Calculated properties

1. LiRh3 (Imm2): DFT-r2SCAN (remark: not checked against measurements) (ħω_p,a)² 66.6 eV², bb component of the squared intraband plasma frequency, (ħω_p,bb)² 25.0 eV², ħ²ω_p² (Drude, E ∥ c) 39.7 eV²